Calculated properties

HISS + transition-state theory with r²SCAN prefactors run on vacant O site in amorphous In–Ta oxide (In:Ta = 5:1), site-averaged value (remark: a learned potential made the glass; not checked against measurements; leaves out hops that are too fast for the theory, which lowers the mean) finished: log10 of the lowest-barrier hop's rate per second (charge +2, the vacancy moves, at 100 °C) = 2.8, log10 of the lowest-barrier hop's rate per second (charge +2, the vacancy moves, at 250 °C) = 5.7, log10 of the lowest-barrier hop's rate per second (charge +2, the vacancy moves, at 400 °C) = 6.6